Computed values

| Formula | System | Method | Remark | Result |
|---|---|---|---|---|
| 5-layer stack of BN in Ab Ca Ab Ba Ac stacking | stacking written from the bottom layer up, anion sites capitalized | r2SCAN+rVV10 | - | unit-cell parameter frozen at the single-layer value 2.498 angstrom |
| parallel-stacked heterobilayer of SnS2 on GaS sliding from the AbbA BcA to the AbbA CaB configuration | stacking listed bottom to top, anions in uppercase, layers strained to a common in-plane lattice constant | rev-vdW-DF2 | not checked against measurements | lattice constant 3.635 angstrom; change in the electrostatic potential offset (upper vacuum plateau minus lower) 54.6 mV; switchable out-of-plane polarization P_2D (half the absolute change in dipole per area) 0.242 pC/m |
| 4-layer MoSe2 with AbA BaB AbA BaB stacking | stacking written from the bottom layer up, anion sites capitalized | LDA | not checked against measurements | unit-cell parameter frozen at the single-layer value 3.244 angstrom; out-of-plane potential difference (top minus bottom, in vacuum) 0.0 mV; vertical 2D polarization (up is positive) 0.000 pC/m |
| 5-layer stack of WSe2 in AbA BcB CaC AbA CaC stacking | stacking written from the bottom layer up, anion sites capitalized | r2SCAN+rVV10 | - | unit-cell parameter frozen at the single-layer value 3.303 angstrom; out-of-plane potential difference (top minus bottom, in vacuum) -97.9 mV; vertical 2D polarization (up is positive) -0.867 pC/m |
| AbA BaB AbA stacked MoS2/MoS2/WS2 heterostructure with WS2 on top | stacking listed bottom to top, anions in uppercase, layers strained to a common in-plane lattice constant | optB86b-vdW | not checked against measurements | lattice constant 3.164 angstrom; interlayer E_bind (per interface) 25.32 meV Å⁻²; out-of-plane potential difference (top minus bottom, in vacuum) 34.5 mV; vertical 2D polarization (up is positive) 0.305 pC/m |
| an antiparallel bilayer of ZrSe2 sliding from AbC AcB to AbC BaC stacking | under a vertical pressure of 2 GPa, sites lettered from the bottom, anions in capitals | LDA | not checked against measurements | unit-cell parameter frozen at the single-layer value 3.709 angstrom; C11 component of the monolayer's 2D stiffness tensor 70.2 N/m; C12 component of the monolayer's 2D stiffness tensor 13.5 N/m |
| bilayer of H-WSTe (S-W-Te from the bottom) on WSe2 sliding from AbA BcB to AbA CaC stacking | stacking listed bottom to top, anions in uppercase, layers strained to a common in-plane lattice constant | rev-vdW-DF2 | not checked against measurements | lattice constant 3.322 angstrom; change in the electrostatic potential offset (upper vacuum plateau minus lower) 145.7 mV; switchable out-of-plane polarization P_2D (half the absolute change in dipole per area) 0.645 pC/m |
| a parallel bilayer of CdI2-type CaCl2 on InSe sliding from AbbA BcA to AbbA CaB stacking | sites lettered from the bottom, anions in capitals, strained to a common lattice | LDA | not checked against measurements | lattice constant 3.962 angstrom; change in the electrostatic potential offset (upper vacuum plateau minus lower) -78.4 mV; switchable out-of-plane polarization P_2D (half the absolute change in dipole per area) 0.347 pC/m; sliding barrier (out of AbbA CaB stacking) 20.63 meV per unit cell; sliding barrier per area (out of AbbA CaB stacking) 1.517 meV/Å²; sliding barrier (out of AbbA BcA stacking) 13.04 meV per unit cell |